ZrFe₄Zn intermetallic [F4̄3m]
functional: DFT-r2SCAN
intraband plasma frequency: 3.46 eV
root mean square (RMS) electron velocity on the Fermi surface: 2.12 ×10⁵ m/s
resistivity–mean free path product (ρλ): 11.4 ×10⁻¹⁶ Ω m²
spin polarization of the current: 34 %

zirconium tin germanide (Zr₄SnGe) [P4/mcc]
functional: DFT-r2SCAN
intraband plasma frequency: 3.10 eV
root mean square (RMS) electron velocity on the Fermi surface: 4.07 ×10⁵ m/s
resistivity–mean free path product (ρλ): 22.8 ×10⁻¹⁶ Ω m²
ω_p,min: 2.50 eV
max. plasma freq.: 4.04 eV
resistivity–mean free path product along the best axis: 14.6 ×10⁻¹⁶ Ω m²

IrZnIn₂ intermetallic [P6₃/mmc]
functional: DFT-r2SCAN
intraband plasma frequency: 5.02 eV
root mean square (RMS) electron velocity on the Fermi surface: 9.12 ×10⁵ m/s
resistivity–mean free path product (ρλ): 18.0 ×10⁻¹⁶ Ω m²
ω_p,min: 3.55 eV
max. plasma freq.: 5.61 eV
resistivity–mean free path product along the best axis: 14.6 ×10⁻¹⁶ Ω m²

rubidium calcium iron arsenide (RbCaFe₄As₄) [P4/mmm]
functional: DFT-r2SCAN
intraband plasma frequency: 1.00 eV
root mean square (RMS) electron velocity on the Fermi surface: 1.13 ×10⁵ m/s
resistivity–mean free path product (ρλ): 62.6 ×10⁻¹⁶ Ω m²
ω_p,min: 0.21 eV
max. plasma freq.: 1.22 eV
resistivity–mean free path product along the best axis: 42.9 ×10⁻¹⁶ Ω m²